With harmonic transition-state theory on r²SCAN+rVV10//rev-vdW-DF2, we obtain for the reaction CCC(C)CCHC(C)O* → CCC(C)CCHCO* + C* on Ru(10-11) (remark: the same calculation in rev-vdW-DF2 missed its lab check on barriers) a log10 of the forward rate coefficient in s⁻¹ at 200 °C of 4.3, a log10 of the forward rate coefficient in s⁻¹ at 300 °C of 5.9, a log10 of the forward rate coefficient in s⁻¹ at 400 °C of 7.0 and a log10 of the reverse rate constant in s⁻¹ at 300 °C, per site at unit coverages of -0.9.

With harmonic transition-state theory on rev-vdW-DF2, we obtain for the reaction cyclo[C(CCH)CHCHCHCHCH]* → cyclo[C(CCH)CCHCHCHCH]* + H* on Mo(110) precovered with 10.7 O per nm² (1.12 nm² surface supercell) (remark: this method missed its lab check on clean surfaces' barriers; the layer rearranges into a higher form than its reference, and a lower one may exist; the layer has a lower arrangement that the search missed) a log10 of the forward rate coefficient in s⁻¹ at 200 °C of -0.2, a log10 of the forward rate coefficient in s⁻¹ at 300 °C of 2.1 and a log10 of the forward rate coefficient in s⁻¹ at 400 °C of 3.8.

Calculations on the bond scission of adsorbed BH2F that gives BHF* and H* on rhodium (111) with harmonic transition-state theory on r²SCAN+rVV10//rev-vdW-DF2 (remark: the same calculation in rev-vdW-DF2 missed its lab check on barriers; the path may rise further; only an estimate, as no saddle converged; the slab's lower magnetic state isn't used; further bonds break past the saddle) yield a log10 of the forward rate coefficient in s⁻¹ at 200 °C of 12.1, a log10 of the forward rate coefficient in s⁻¹ at 300 °C of 12.1, a log10 of the forward rate coefficient in s⁻¹ at 400 °C of 12.1, a log10 of the reverse rate constant in s⁻¹ at 300 °C, per site at unit coverages of 0.8 and a log10 of the reaction probability per gas-surface collision at 300 °C of -0.6.

Calculations on *Al(CH3)F → *Al(CH3) + *F on the Al/Ni-terminated NiAl(110) facet with harmonic transition-state theory on r²SCAN+rVV10//rev-vdW-DF2 (remark: the same calculation in rev-vdW-DF2 missed its lab check on barriers) yield a log10 of the forward rate coefficient in s⁻¹ at 200 °C of 4.4, a log10 of the forward rate coefficient in s⁻¹ at 300 °C of 6.0, a log10 of the forward rate coefficient in s⁻¹ at 400 °C of 7.0 and a log10 of the reverse rate constant in s⁻¹ at 300 °C, per site at unit coverages of 12.7.

With harmonic transition-state theory on r²SCAN+rVV10//rev-vdW-DF2, we obtain for the reaction Ir(C2H4)2(Cp)* + H* → Ir(C2H4)2* + CpH* on Ir(211) (remark: the same calculation in rev-vdW-DF2 missed its lab check on barriers; the path may rise further; a lower path, on which other bonds change too, may exist; only an estimate, as no saddle converged) a log10 of the forward rate constant in s⁻¹ at 200 °C, per site at unit coverages of 3.5, a log10 of the forward rate constant in s⁻¹ at 300 °C, per site at unit coverages of 5.3, a log10 of the forward rate constant in s⁻¹ at 400 °C, per site at unit coverages of 6.5 and a log10 of the reverse rate constant in s⁻¹ at 300 °C, per site at unit coverages of -11.1.